Calculated properties

BaGe2O5 (barium digermanate) [Cmce], small hole polaron
functional: r2SCAN
stabilisation energy of the self-trapped state: 0.73 eV
energy level above the valence band maximum: 2.03 eV
strain energy of the distorted lattice: 1.30 eV
activation energy for hopping: 0.06 eV

yttrium bismuth oxide YBiO4 [P2/c], excess electron self-trapped as a small polaron
functional: r2SCAN
remark: no self-trapped carrier was found
stabilisation energy of the self-trapped state: 0.00 eV